{"formula": "decomposition of surface-bound HCO to surface-bound CO and hydrogen adatom on Pt(111)", "xc": "harmonic transition-state theory on r2SCAN+rVV10//rev-vdW-DF2", "remark": "the same calculation in rev-vdW-DF2 missed its lab check on barriers", "log10 of the forward rate constant in s⁻¹ (200 °C)": 10.6, "log10 of the forward rate constant in s⁻¹ (300 °C)": 10.9, "log10 of the forward rate constant in s⁻¹ (400 °C)": 11.1, "log10 of the backward rate constant in s⁻¹ (300 °C, per site at unit coverages)": 0.2}
{"formula": "HfO2 (hafnium oxide)", "sg": "Pca21", "case": "Ru interstitial (Ru_i), μi = μi(pure element) for every species", "xc": "HSE06", "remark": "a lower state may be missing; a hybrid suits this metal reservoir poorly; not checked against measurements", "formation energy with Fermi level at valence band top (charge 0) [eV]": 5.86, "formation energy with Fermi level at valence band top (charge -2) [eV]": 15.57}
{"formula": "an O vacancy in amorphous In-Ga-Zn oxide (In:Ga:Zn = 2:1:3)", "case": "27 sampled sites that can trap electrons, Fermi level at the conduction band minimum", "xc": "HSE06 (relaxed in HSE06)", "remark": "a learned potential made the glass; not checked against measurements", "share of sites whose stable charge is +2 [%]": 78, "share of sites whose stable charge is 0 [%]": 22}
{"formula": "gas-phase reaction CH3CH2SH + SiF(OSiH3)3 → HF + Si(OSiH3)3(SCH2CH3)", "case": "second reactant: a molecular model of a fluoride; surface modeled: silica", "xc": "transition-state theory with Eckart tunneling on PBE0-D3(BJ)//ωB97X-D3(BJ)", "remark": "not checked against measurements", "log10 of the rate constant in cm³ molecule⁻¹ s⁻¹ (100 °C, high-pressure limit)": -37.2, "log10 of the rate constant in cm³ molecule⁻¹ s⁻¹ (200 °C, high-pressure limit)": -32.8, "log10 of the rate constant in cm³ molecule⁻¹ s⁻¹ (300 °C, high-pressure limit)": -29.9, "log10 of the rate constant in cm³ molecule⁻¹ s⁻¹ (400 °C, high-pressure limit)": -27.8}
{"formula": "gaseous Zr(NH2)", "case": "name: amidozirconium", "xc": "PBE0-D3(BJ)//ωB97X-D3(BJ)", "remark": "not checked against measurements; an electronic state is unsure; not a one-electron transition, so may not be a spectrum's first strong band", "anion vertical detachment energy [eV]": 0.63}
{"formula": "Si0.5Ge0.5(100)(2×1) with one H per dimer atom", "case": "etch step (*Ge)2(*SiH)GeH + HCl(g) → (*Ge)2(*SiH)GeCl + H2(g) (HCl replacing H), 1.22 nm² surface cell", "xc": "r2SCAN+rVV10", "remark": "one random arrangement of the alloy", "zero-point correction to the activation barrier (from the adsorbed state) [eV]": -0.03, "zero-point correction to the transition-state energy (relative to the separated reactants) [eV]": 0.00, "zero-point correction to the adsorption energy before reaction [eV]": 0.03, "zero-point correction to the reaction energy (from the separated reactants to the separated products) [eV]": -0.08}
{"formula": "gas-phase reaction As(tBu)Cl2 → AsCl2 + tBu", "xc": "a collision-limit estimate on PBE0-D3(BJ)", "remark": "not checked against measurements", "log10 of an upper bound on the high-pressure rate constant in s⁻¹ (200 °C)": -4.9, "log10 of an upper bound on the high-pressure rate constant in s⁻¹ (300 °C)": -0.6, "log10 of an upper bound on the high-pressure rate constant in s⁻¹ (400 °C)": 2.5}
{"formula": "Ni2Ge (dinickel germanide)", "sg": "P63/mmc", "case": "r2SCAN-relaxed structure", "xc": "LAK", "remark": "the lattice has imaginary phonons at 295 K in one or more functionals", "mean Fermi velocity [×10⁵ m/s]": 5.01}
{"formula": "first transition state in the aqueous cleavage of the Si-O bond of Si(NHSiH3)(OSiH3)(OH)-OSiH3 (a cluster model of silicon oxynitride) by acid hydrolysis with H3O⁺", "case": "3 further explicit waters, etchant at 1 mol/L, associative path; at this point: Si-O forms", "xc": "ωB97M-V/SMD//B3LYP-D4", "Si-O Wiberg bond order (bond to the leaving group)": 0.76, "intrinsic atomic orbital charge on the central Si [e]": 1.89, "intrinsic atomic orbital charge on the leaving O [e]": -1.00, "Si-O Wiberg bond order (forming bond)": 0.20}
{"formula": "the aqueous cleavage of the Si-Ge bond of SiH3-GeH3 (a cluster model of SiGe) by HF", "case": "3 further explicit waters, etchant at 1 mol/L, an alternative to the lowest path found, associative path", "xc": "PBE0-D3(BJ)/SMD//B3LYP-D4", "remark": "this method missed its lab check; rough, as a constrained structure stands in for a saddle; ωB97M-V's barriers for Ge and SiGe are far above those from measured etch rates", "Gibbs energy barrier at 25 °C (largest rise from the reactants or any minimum reached first) [kJ/mol]": 93.4}
{"formula": "HI adsorbed on Al/Co-terminated CoAl(110)", "xc": "optB88-vdW//rev-vdW-DF2", "remark": "the same calculation in rev-vdW-DF2 missed its lab check on binding energies", "harmonic free energy of adsorption at 10 Pa (200 °C) [eV]": 0.44, "harmonic free energy of adsorption at 10 Pa (300 °C) [eV]": 0.66, "harmonic free energy of adsorption at 10 Pa (400 °C) [eV]": 0.87}
{"formula": "the gas-phase dissociation InMe(PH3) → InMe + PH3", "xc": "CCSD(T)//ωB97X-D3(BJ)", "remark": "not checked against measurements", "bond dissociation energy at 0 K [eV]": 0.12}
{"formula": "amorphous Si3N4 surface with 4.3 F atoms and 4.3 NH groups per nm²", "case": "reaction N-H* + MoF6 → N-MoF5* + HF, 1.16 nm² slab cell, gas phase at 10 Pa", "xc": "transition-state theory on rev-vdW-DF2//r2SCAN+rVV10", "remark": "not checked against measurements; its edge-sharing tetrahedra may be unusually reactive; one patch of a glass that a learned potential made; the slab has a lower form; with estimated vibrations", "Arrhenius activation energy of desorption of the gaseous product (250 °C) [eV]": 0.33, "log10 of the rate constant of desorption of the gaseous product in s⁻¹ (250 °C)": 13.0}
{"formula": "amorphous Zn2SiO4", "case": "reaction Zn-O + H2O → Zn-OH + H-O of one molecule with one Zn-O bond, at one 1.88 Å bond picked for a low transition state, with the attacked Zn bonded to 5 O, and the leaving O to 1 Si and 1 Zn at an angle of 145° to the bond", "xc": "r2SCAN on r2SCAN+rVV10 geometries", "remark": "the same calculation in r2SCAN+rVV10 missed its lab check on reaction energies; a learned potential made the glass; other bonds change too; the search is unsure in glasses with a metal; the molecule falls apart with no barrier; includes a lasting rearrangement of the glass; includes a settling of the glass itself", "reaction energy (from the free gas and the empty glass, negative if favourable) [eV]": -1.03}
{"formula": "WOF4_ads + AlH3_ads → AlH3F_ads + WOF3_ads over W(110)", "xc": "harmonic transition-state theory on rev-vdW-DF2", "remark": "this method missed its lab check on barriers", "log10 of the forward rate constant in s⁻¹ (200 °C, per site at unit coverages)": 7.9, "log10 of the forward rate constant in s⁻¹ (300 °C, per site at unit coverages)": 8.6, "log10 of the forward rate constant in s⁻¹ (400 °C, per site at unit coverages)": 9.1, "log10 of the backward rate constant in s⁻¹ (300 °C, per site at unit coverages)": -6.1}
{"formula": "layer of SiCl adsorbed on the silicon-terminated (021) face of ZrSi2 (indexed with c < a < b)", "case": "surface cell area 0.92 nm²", "xc": "optB88-vdW//rev-vdW-DF2", "remark": "not checked against measurements", "mean formation energy per adsorbate (8.7 per nm², against SiH4(g), HCl(g) and H2(g)) [eV]": -1.10, "mean formation energy per adsorbate (9.8 per nm², against SiH4(g), HCl(g) and H2(g)) [eV]": -1.03}
{"formula": "aqueous cleavage of the Si-O bond of Si(OSiH3)2(CH3)-OSiH3 (a cluster model of a low-k organosilicate) by HF with acetic acid", "case": "associative reaction path, 1 M etchant as a preformed complex, 3 added explicit waters", "xc": "ωB97M-V/SMD//B3LYP-D4", "remark": "this method missed its lab check", "Gibbs energy of the reactant complex relative to the separated reactants (25 °C) [kJ/mol]": 30.4, "Gibbs energy of the first transition state relative to the separated reactants (Si-F forms and 2 H transfers, 25 °C) [kJ/mol]": 71.5, "Gibbs energy of the first intermediate relative to the separated reactants (adduct, 25 °C) [kJ/mol]": 64.5, "Gibbs energy of the second transition state relative to the separated reactants (H transfer, 25 °C) [kJ/mol]": 68.6, "Gibbs energy of the second intermediate relative to the separated reactants (adduct, 25 °C) [kJ/mol]": 48.1, "Gibbs energy of the product complex relative to the separated reactants (25 °C) [kJ/mol]": 20.6}
{"formula": "TiN(100) (clean surface)", "case": "tricarbonyl(1,3-cyclohexadiene)ruthenium adsorbed, 1.16 nm² slab cell, gas phase at 10 Pa", "xc": "transition-state theory on r2SCAN+rVV10", "remark": "not checked against measurements", "log10 of the equilibrium fractional coverage by the intact molecule, ignoring reactions (250 °C)": -1.2}
{"formula": "rutile TiO2", "case": "(111) film strained 50% of the way to the lattice of RuO2, space group C2/m", "xc": "PBEsol", "remark": "not checked against measurements", "lowest zone-center optical phonon (24-atom cell, no LO-TO splitting) [cm-1]": 20, "highest zone-center optical phonon (24-atom cell, no LO-TO splitting) [cm-1]": 809}
{"formula": "reaction Ru(acac)2(CO)2(g) + 2 H2(g) → Ru(s) + 9/2 C2H4(g) + 3 CO2(g)", "case": "acac: acetylacetonate", "xc": "ωB97M(2) with measured sublimation enthalpies", "remark": "the same calculation in ωB97M-V missed its lab check", "reaction enthalpy at 298 K [eV]": 1.98}
{"formula": "bulk ZrO2 crystal", "sg": "P21/c", "case": "etch reaction ZrO2(s) + 4 Hhfac(g) → Zr(hfac)4(g) + 2 H2O(g)", "xc": "r2SCAN+rVV10", "overall reaction energy per atom removed [eV]": -0.75}
{"formula": "polar o-HfO2 with 12.5% of the cations replaced by Sm and 3.12% of the O sites left vacant as compensation", "case": "zero stress, single Hf28Sm4O62 SQS, single domain, axis 1 ∥ long axis, axis 3 ∥ P (fluorite reference)", "xc": "r2SCAN", "remark": "not checked against measurements", "piezoelectric constant e33 [C/m²]": -0.87, "piezoelectric constant e31 [C/m²]": -0.86, "piezoelectric constant e32 [C/m²]": -1.13, "piezoelectric constant e15 [C/m²]": 0.02, "piezoelectric constant e24 [C/m²]": 0.62}
{"formula": "amorphous mixed oxide of indium, gallium and zinc in the atomic proportions 10:1:1", "case": "In atom (bonded to 6 O; 3.63 Å from the defect) at an O vacancy (charge 0; the missing O was bonded to 3 In; nearest metals In at 1.8 Å, In at 1.8 Å, In at 3.0 Å, In at 3.2 Å and In at 3.5 Å)", "xc": "LAK on r2SCAN geometries", "remark": "such values missed their lab check, which had only other elements; a learned potential made the glass", "quadrupole coupling C_Q of ¹¹⁵In [MHz]": 116}
{"formula": "the gas-phase silylation ZrCl4 + SiH2Cl2 → Zr(SiHCl2)Cl3 + HCl", "xc": "PBE0-D3(BJ)//ωB97X-D3(BJ)", "remark": "not checked against measurements; the saddle lies below the separated products", "activation enthalpy at 298 K (from separated reactants, singlet path) [kJ/mol]": 170.1}